DFT results

At the r2SCAN meta-GGA level, a Zn atom (bonded to 4 O; 3.65 Å from the defect) at an O vacancy holding two H (charge 0; as two H on metals; the missing O was bonded to 1 Ga and 3 Zn; nearest metals Ga at 1.8 Å, Zn at 2.0 Å, Zn at 2.7 Å, Zn at 2.8 Å and Zn at 3.1 Å) in amorphous Ga-Zn mixed oxide with a molar Ga-to-Zn ratio of 1:5 (remark: not checked against measurements; a learned potential made the glass; with the core hole its sign may differ) shows an initial-state Zn 1s binding-energy shift (relative to its element's mean in the defect-free film) of 0.12 eV and an initial-state Zn 1s binding-energy shift (relative to the same atom without the defect) of 0.36 eV.